First-principles data

substrate-free 1L h-BN with one adsorbed Na atom; r2SCAN+rVV10 (remark: not checked against measurements); binding energy of the free neutral atom to the sheet (positive if bound): 0.14 eV
Ti adsorbed on free-standing single-layer 2H-WS₂; rev-vdW-DF2 (remark: the same atoms are lower as another defect; not checked against measurements); binding energy of the free neutral atom to the sheet (positive if bound): 2.23 eV
interstitial B inside the layer in free-standing monolayer 2H-WSe2; HSE06 (remark: the same atoms are lower as another defect; not checked against measurements); binding energy of the free neutral atom to the sheet (positive if bound): 3.21 eV
interstitial Ni inside the layer in free-standing monolayer GaSe; HSE06 (remark: not checked against measurements); binding energy of the free neutral atom to the sheet (positive if bound): 2.62 eV